Computed values

r²SCAN+rVV10//rev-vdW-DF2 predicts that CH3C(CH2)(CH3)N adsorbed on Si-terminated Mo3Si(110) (remark: the same calculation in rev-vdW-DF2 missed its lab check) has a formation energy (against CH4(g), NH3(g) and H2(g)) of 2.62 eV.

HSE06 (relaxed in HSE06) gives an interstitial O2 molecule in amorphous In-Ga-Zn oxide (In:Ga:Zn = 3:1:1) (at a site beside a void where it rests at charge 0 as a triplet O2 molecule, with O bonded to no metal, and O bonded to no metal, Fermi level at the conduction band minimum, against O2 gas) (remark: a learned potential made the glass; not checked against measurements, and a related check on crystals missed; without dispersion; one site in one model) a formation energy (charge 0) of 0.37 eV, a formation energy (charge -1) of -0.09 eV and a formation energy (charge -2) of -0.03 eV.

RPBE//rev-vdW-DF2 gives adsorbed CH2NC on Si-terminated NiSi2(111) (remark: the same calculation in rev-vdW-DF2 missed its lab check) a formation energy (against CH4(g), NH3(g) and H2(g)) of 4.46 eV.

r2SCAN meta-GGA predicts that interstitial H near the interface of pseudomorphic Ge on Si(001) (2.7 Å into the Si from interface 1, bonded to 1 Ge + 1 Si at charge +1, bonded to 1 Si at charge -1, Fermi level at the VBM of Ge, against H2 molecules) (remark: one site in one model; its depth differs with its charge; not checked against measurements) has a formation energy (charge +1) of 1.93 eV.

HISS gives near-interfacial V_O in an amorphous ZrO2/Al2O3 bilayer, both layers amorphous (0.1 Å into the amorphous Al2O3 from interface 1, at a site bonded to 1 Al + 2 Zr, Fermi level at the VBM of amorphous ZrO2, against O2 molecules) (remark: one site in one model; the defect moves or rebonds away from this site; a lower structure may be missing; not checked against measurements) a formation energy (charge +2) of -4.30 eV.

HISS gives an interstitial O2 molecule in amorphous In-Ga-Zn oxide (In:Ga:Zn = 2:3:1) (at a site beside a void where it rests at charge 0 as a triplet O2 molecule, with O bonded to no metal, and O bonded to no metal, Fermi level at the conduction band minimum, against O2 gas) (remark: a learned potential made the glass; not checked against measurements, and a related check on crystals missed; without dispersion; one site in one model) a formation energy (charge 0) of 1.18 eV and a formation energy (charge -2) of -1.02 eV.

RPBE//rev-vdW-DF2 predicts that CNH2 adsorbed on Si-terminated PtSi(011) (axes b < a < c) (remark: the same calculation in rev-vdW-DF2 missed its lab check; the surface itself rearranges) has a formation energy (against CH4(g), NH3(g) and H2(g)) of 2.56 eV.

HSE06 hybrid DFT gives a Si vacancy near the pseudomorphic Si0.75Ge0.25/Si(001) interface (0.7 Å into the Si0.75Ge0.25 from interface 1, at a site bonded to 1 Ge + 3 Si, Fermi level at the VBM of Si0.75Ge0.25, against Si) (remark: one site in one model; not checked against measurements) a formation energy (charge +2) of 4.16 eV, a formation energy (charge +1) of 3.95 eV, a formation energy (charge 0) of 3.81 eV, a formation energy (charge -1) of 4.29 eV and a formation energy (charge -2) of 4.98 eV.

rev-vdW-DF2 predicts that CH2C on Ni/Si-terminated NiSi(111) (remark: this method missed its lab check) has a formation energy (against CH4(g) and H2(g)) of 1.88 eV.

DD-PBE0 gives interstitial F in amorphous In-Ga-Zn oxide (In:Ga:Zn = 5:1:6) (at a site where it rests at charge -1 as a fluoride ion, with F bonded to Zn at 2.20 Å, In at 2.21 Å, In at 2.26 Å, Fermi level at the conduction band minimum, against ½F2) (remark: a learned potential made the glass; not checked against measurements; one site in one model; includes a lasting rearrangement of the glass) a formation energy (charge -1) of -3.19 eV.

optB88-vdW//rev-vdW-DF2 predicts that SiHCl2 on Si-terminated tetragonal MoSi2(112) at an initial Si adatom coverage of 16.9 × 10¹⁴ cm⁻² (1.24 nm² cell) (remark: the same calculation in rev-vdW-DF2 missed its lab check on clean surfaces; the surface itself rearranges; the layer rearranges into a lower form than its reference; the layer has a lower arrangement that the search missed) has a formation energy (against HCl(g), SiH4(g) and H2(g)) of -2.71 eV.

optB88-vdW//rev-vdW-DF2 gives CF2C(O)CHC(CF3)O_ads on ruthenium (0001) (remark: the same calculation in rev-vdW-DF2 missed its lab check) a formation energy (against H2O(g), CH4(g), HF(g) and H2(g)) of 7.32 eV.